First-principles data

| Compound | System | Theory | Shortest Co-Cu contact [angstrom] | Bader charge of the Co solute [e] | Δδn (normal expansion, relative to clean GB) [angstrom] | m_Co, magnetic moment of the Co solute [μB] |
|---|---|---|---|---|---|---|
| Co at the Σ5 (310)[001] symmetric tilt grain boundary in fcc Cu | substituting for Cu, 1.24 solute atoms per nm² | r2SCAN | 2.58 | 0.33 | 0.01 | 1.98 |